DFT results

HSE run on CaAg2SiSeS3 [P1] finished: mean nearest-neighbour distance of S = 2.127 Å
r²SCAN run on triclinic Ba₄Si₂SeS₇ [P1] finished: mean nearest-neighbour distance of S = 2.127 Å